Calculated properties

AgCu3In2 (No. 156) by SCAN => volume per atom 16.3 Å3/atom
V2In (I4/mmm), -1.5% uniaxial strain along [001] by HISS => average DOS within approximately ±0.2 eV of the Fermi level 0.400 states/eV per atom, average Fermi velocity 6.026 10⁵ m/s, elastic strain energy 1.899 meV/atom, σ (uniaxial, tension positive) -2.744 GPa
Na3Ba2CaP2Sb (No. 38) by MACE-MPA-0 (machine-learned potential) => formation energy per atom -0.76 eV/atom
zinc-blende MgSe, (110)-plane biaxial strain: +2% by TASK => computed E_g^dir 4.834 eV [experiment: unstrained MgSe (zinc blende, F-43m): band gap 4.05 eV (300 K)]
InSnSb (No. 156), [0001] axis strained by +1.5%, remaining dimensions unchanged by LDA => average DOS within approximately ±0.2 eV of the Fermi level 0.393 states/eV per atom, average Fermi velocity 9.014 10⁵ m/s, elastic strain energy 1.468 meV/atom, σ (uniaxial, tension positive) 0.895 GPa
In2Al2AsSb3 (No. 115) by LDA => formation energy per atom -0.15 eV/atom
Hf2ZrGa3Al6 (No. 69) by r2SCAN => mean interatomic distance between zirconium and its 12 nearest neighbouring atoms 2.911 Å
VNi (No. 11) by HSE12s => wavenumber of the lowest-lying optical phonon at the Brillouin zone centre (negative if imaginary) 99.59 cm-1
ordered InTe0.5S0.5 (No. 31), [001] axis strained uniaxially by +2.4% by PBEsol (remark: without LO-TO splitting) => highest phonon wavenumber at q = 0 (without LO–TO splitting) 268 cm-1
ordered MgTe0.25Se0.75 (No. 221) by PBEsol => frequency of the highest optical mode at Γ in the computed cell 276.4 cm-1, formation energy referenced to the Fm-3m phases of MgSe and MgTe 43.42 meV/atom
YAgS2 (P2/m) by PET-OMAD-S (machine-learned potential) => bulk modulus B_0 58 GPa
NiCoO2 (No. 166), (0001) in-plane biaxial strain of +3.6%, no out-of-plane cell relaxation by rigid-ion Morse (force field) => elastic strain energy 14.75 meV/atom, avg. in-plane stress (+ = tension) 4.547 GPa
KDyTe2 (R-3m) by PBEsol+SOC => average DOS within approximately ±0.2 eV of the Fermi level 1.713 states/eV per atom, maximum site-projected spin moment 4.580 μB, magnitude of the largest atomic orbital magnetic moment 2.662 μB
ordered Ge0.125Si0.875 (No. 115) by HSEsol => computed E_g^dir 1.178 eV
SrCaLa2Pd4As4 (No. 12) by r2SCAN => volume per atom 22.5 Å3/atom
TiRhAl2 (P-6m2) by HSE06 => computed electronic band gap 0.00 eV
MgZn3STe3 (No. 160) by PBEsol => Debye temperature derived from elastic moduli 230.8 K
La2GeCN4F2 (C2/m) by vdW-DF-C09 => volume per atom 14.3 Å3/atom
ZnAg (R-3m) by HISS => average DOS within approximately ±0.2 eV of the Fermi level 0.229 states/eV per atom, average Fermi velocity 14.34 10⁵ m/s
rock-salt InSe (No. 225), (001)-plane biaxial strain: +1.5% by PBEsol => wavenumber of the lowest-lying optical phonon at the Brillouin zone centre (negative if imaginary) 80.52 cm-1
Sr2CuO3 (No. 71), (010)-plane biaxial strain: -2% by PET-OMAD-S (machine-learned potential) => elastic strain energy 7.372 meV/atom, avg. in-plane stress (+ = tension) -4.344 GPa
CaZnSn (No. 186), at 1.5 GPa by HSE06 => average DOS within approximately ±0.2 eV of the Fermi level 0.075 states/eV per atom
In5As4Sb (R3m) by PET-MAD-S 1.6 (machine-learned potential) => elastic modulus C44 20.31 GPa, isotropic Poisson ratio (VRH) 0.308, H_V (empirical estimate) 3.469 GPa, polycrystalline longitudinal sound velocity 3.855 km s⁻¹, transverse sound velocity v_t of the polycrystalline aggregate 2.029 km s⁻¹, Debye temperature derived from elastic moduli 218.3 K
LiRhF4 (Cmmm) by PBEsol => computed electronic band gap 1.01 eV
Ti3Ta2NbW3Al3 (No. 44) by PBEsol => VRH shear modulus G 60.32 GPa, polycrystalline Young's modulus (Hill) 163.5 GPa, formation energy referenced to the F-43m phases of TiNbWAl and TiTaWAl -0.157 meV/atom, isotropic Poisson ratio (VRH) 0.355, polycrystalline longitudinal sound velocity 5.036 km s⁻¹, transverse sound velocity v_t of the polycrystalline aggregate 2.386 km s⁻¹
MoIrAl (No. 74) by BEEF-vdW => computed electronic band gap 0.00 eV
ordered HgSe0.5Te0.5 (No. 156), [1-100] axis strained by +2.25%, remaining dimensions unchanged by PET-OMAD-S (machine-learned potential) => elastic strain energy 3.081 meV/atom, σ (uniaxial, tension positive) 1.348 GPa
Be2Zn2TeSe3 (Pm), +2% biaxial strain in the (100) plane by PBEsol => elastic strain energy 7.200 meV/atom, avg. in-plane stress (+ = tension) 2.690 GPa
Ta6NiPt3 (No. 38), (100)-plane biaxial strain: -0.75% by HSE12s => volume per atom 16.3 Å3/atom
CaSr3S4 (P4/mmm) by DD-RSH-CAM => computed E_g^dir 4.232 eV
CsClF6 (R-3), +1.6% biaxial strain in the (0001) plane, other dimensions held by PBEsol (remark: without LO-TO splitting) => highest phonon wavenumber at q = 0 (without LO–TO splitting) 589 cm-1
CrB-type CaSi (Cmcm) by BEEF-vdW => average DOS within approximately ±0.2 eV of the Fermi level 0.434 states/eV per atom, average Fermi velocity 3.586 10⁵ m/s, orientationally averaged unscreened plasma frequency 2.746 eV, directionally averaged resistivity–mean free path product 28.98 10⁻¹⁶ Ω m²